Computed values

compound  case  method  remark  result
amorphous InGaZnO4 (cooled at 270 K/ps)  O atom (bonded to 1 Ga and 3 Zn; 2.51 Å from the defect) at interstitial H (charge -1; as H on metal; nearest metals Ga at 1.8 Å, Zn at 1.8 Å, Zn at 2.0 Å, Ga at 2.7 Å and In at 3.5 Å)  LAK on r²SCAN geometries  such values missed their lab check; a learned potential made the glass; usually not the lowest form at this charge  ¹⁷O QCC (C_Q) -3.73 MHz
a-InGaZnO (In:Ga:Zn = 10:1:1)  O atom (bonded to 4 In; 3.11 Å from the defect) at an O vacancy holding one H (charge +1; as H on metal; the missing O was bonded to 4 In; nearest metals In at 2.0 Å, In at 2.3 Å, In at 2.6 Å, In at 2.7 Å and Ga at 3.4 Å)  r²SCAN  such values missed their lab check; a learned potential made the glass  ¹⁷O QCC (C_Q) 3.41 MHz; quadrupolar asymmetry parameter η_Q 0.85
amorphous indium gallium oxide with an atomic In:Ga ratio of 3:1  O atom (bonded to 3 Ga; 3.65 Å from the defect) at an O vacancy holding two H (charge 0; as two H on metals; the missing O was bonded to 2 In and 2 Ga; nearest metals Ga at 2.1 Å, In at 2.1 Å, Ga at 2.2 Å, In at 2.5 Å and Ga at 3.3 Å)  r²SCAN  such values missed their lab check; a learned potential made the glass  ¹⁷O QCC (C_Q) 3.28 MHz; quadrupolar asymmetry parameter η_Q 0.14
a-InGaZnO (In:Ga:Zn = 2:1:1)  O atom (bonded to 4 In; 3.77 Å from the defect) at interstitial H (charge -1; as a hydroxyl; nearest metals Ga at 2.4 Å, Ga at 2.7 Å, In at 2.7 Å, Ga at 2.8 Å and Ga at 3.1 Å)  LAK on r²SCAN geometries  such values missed their lab check; a learned potential made the glass; the structure isn't a minimum in HSE06; it may ionize in a larger cell; metals trap two of the electrons, and in HSE06 such forms are almost never as stable as charge +1  ¹⁷O QCC (C_Q) -2.12 MHz
a-InGaZnO (In:Ga:Zn = 2:1:2)  O atom (bonded to 2 In and 2 Ga; 3.18 Å from the defect) at interstitial H (charge -1; as a hydroxyl; nearest metals Zn at 2.4 Å, Ga at 2.5 Å, Ga at 2.6 Å, In at 2.8 Å and Ga at 2.8 Å)  LAK on r²SCAN geometries  such values missed their lab check; a learned potential made the glass; the structure isn't a minimum in HSE06; it may ionize in a larger cell; metals trap two of the electrons, and in HSE06 such forms are almost never as stable as charge +1; includes a lasting rearrangement of the glass  ¹⁷O QCC (C_Q) -2.24 MHz
a-InGaZnO (In:Ga:Zn = 2:2:1)  O atom (bonded to 2 In and 1 Ga at 1.85 to 2.12 Å), quenched sample no. 6, free of defects  LAK on r²SCAN geometries  such values missed their lab check; a learned potential made the glass  ¹⁷O QCC (C_Q) 3.96 MHz
a-InGaZnO (In:Ga:Zn = 1:1:2)  O atom (bonded to 1 In and 3 Zn at 1.97 to 2.11 Å), quenched sample no. 3, free of defects  HSE06 on r²SCAN geometries  such values missed their lab check; a learned potential made the glass  ¹⁷O QCC (C_Q) 3.31 MHz
In2O3 with an amorphous structure  O atom (bonded to 4 In at 2.08 to 2.21 Å), quenched sample no. 3, free of defects  r²SCAN with semicore states  such values missed their lab check; a learned potential made the glass  ¹⁷O QCC (C_Q) -1.62 MHz